Simulation summary

DFT (PBEsol) predicts that PtPd2Au (C2/m) (remark: doubtful: it relaxed to a cell whose proportions differ from the given one's by over 8%) has an elastic Debye temperature of 248.5 K.
DFT (PBEsol) predicts that Ti2AgAl3 (Cmmm) has an elastic Debye temperature of 487.8 K.